First-principles data

Sc5Pd4Si6 (C2/m), neutral O interstitial, 30-atom cell, from the pure elements by OFR2 (remark: doubtful: it includes the strain energy of another functional's geometry) => ΔE<sub>f</sub> -3.01 eV
Ag<sub>2</sub>Cl<sub>6</sub>Hf (P-31m, no. 162), 2D sheet, thickness 1 layer by LDA => computed direct gap E<sub>g</sub>,dir 2.513 eV
Bi<sub>2</sub>SY<sub>3</sub> (P-3m1, no. 164) by SevenNet-0 (machine-learned potential) => bulk modulus B 63 GPa
LiLa2ReO6 (P21/c) by HSE06 (remark: doubtful: differences from other cells or methods may come from unequal k-meshes, smearings or other settings) => largest local magnetic moment (spin contribution) 1.059 μB
BaIO<sub>6</sub>Tl (P312, no. 149) by r²SCAN+D3(BJ)-ATM => computed largest spacing between adjacent energy levels near the Fermi level 2.264 eV, computed electronic gap between occupied and empty levels 2.264 eV
Ba<sub>4</sub>CaO<sub>12</sub>Ta<sub>3</sub> (Im-3m, no. 229) by LDA => DOS near E<sub>F</sub> (about ±0.4 eV) 0.241 states/eV per atom
BCuSSe(010) slab (Cc, no. 9), thickness t = 7.2 Å by BEEF-vdW => E<sub>vac</sub> − E<sub>CBM</sub> 4.07 eV
Ge<sub>6</sub>Ti<sub>2</sub>V(001) slab (C222, no. 21), thickness t = 13.4 Å by HSE06 => WF 3.94 eV
WMn2Ga (P4/mmm), (110) surface, 4.2 Å film by PBEsol => WF 4.87 eV
Mn<sub>2</sub>As<sub>2</sub>O<sub>7</sub> (manganese(II) diarsenate) (C2/m, no. 12), (110)-oriented surface, thickness t = 15.7 Å by PBEsol (remark: not the ground state) => E<sub>vac</sub> − E<sub>CBM</sub> 4.69 eV
Au (R-3m), (0001) surface, 14.3 Å film by HSE06 (remark: doubtful) => WF 5.13 eV; vs lab value: Au (phase not stated): work function 5.1 eV (clean surface in vacuum)
FeMn<sub>3</sub>Ti<sub>4</sub> (P4/mmm, no. 123), vanadium dopant on a Ti site (next to 8 Mn), 1 in every 16 substituted by r2SCAN (remark: doubtful) => DOS near E<sub>F</sub> (about ±0.4 eV) 0.793 states/eV per atom, spin polarisation in the vicinity of the Fermi level -58.01 %, total spin moment m<sub>s</sub> of the cell 10.3 μB, largest local magnetic moment (spin contribution) 2.271 μB